First-principles data

Compound	Space group	Case	Theory	d_min(B–As) at peak stress (neighbor pairs of the unstrained lattice) [Å]	Length of the longest original B–As bond at the stress maximum [Å]
BAs (boron monoarsenide)	No. 216	[210] tensile deformation with full transverse and shear relaxation	r²SCAN	2.07	2.33